{"compound": "tetragonal K₃ZnH₅", "space_group": "I4/mcm", "method": "r2SCAN+rVV10", "net magnetic moment [μB/atom]": 0.00}
{"compound": "cubic Y₃AlBr₃", "space_group": "Pm3̄m", "method": "r2SCAN+rVV10", "net magnetic moment [μB/atom]": 0.00}
{"compound": "cubic Sc₃Ir₄In", "space_group": "Im3̄m", "method": "r²SCAN", "net magnetic moment [μB/atom]": 0.00}
{"compound": "tetragonal HoAu₄", "space_group": "I4/m", "method": "r²SCAN", "remark": "4f moments left out", "net magnetic moment [μB/atom]": 0.00}